Simulation summary

Task: estimate the vdW-DF2 result for RbNaRhF6 in P312.
Answer: density of states within about 0.2 eV of the Fermi energy 0.902 states/eV per atom, spin polarisation in the vicinity of the Fermi level -99.11 % and largest on-site spin moment 0.685 Bohr magnetons

Task: estimate the DFT-r2SCAN result for Pb4MgSe2Te3 in I4mm, No. 107.
Answer: electron effective mass 0.28 m_e

Q: What does PET-MAD-S 1.6 (machine-learned potential) give for Mg2HgSe3 in C2/m, No. 12?
A: The minimum optical phonon frequency ω_min at the Γ point (imaginary modes negative) is -41.61 cm^-1.

Q: What does rVV10 give for C7H3F2N in P21/m, No. 11 (remark: doubtful)?
A: The hole effective mass m_h* harmonically averaged over directions is 3.041 m_e.

Task: estimate the SCAN result for BaMn2F6 in P-31m, No. 162 (remark: doubtful: it includes the strain energy of another functional's geometry).
Answer: formation energy per atom -3.31 eV atom⁻¹

Task: estimate the DFT-r2SCAN result for NpAl3 in Pm-3m, No. 221 (+4.5% uniaxial strain along [110]) (remark: not the ground state).
Answer: magnetic moment per atom 0.99 Bohr magnetons per atom

Q: What does rev-vdW-DF2 give for In3Ga5Se5S3 in P3m1, No. 156 (-1.5% biaxial strain in the (0001) plane)?
A: The cell volume per atom is 25.0 Å3/atom.

Task: estimate the DFT-HSE06 result for Mn2Co3Ge in P63/mmc.
Answer: magnetic moment per atom 2.19 Bohr magnetons per atom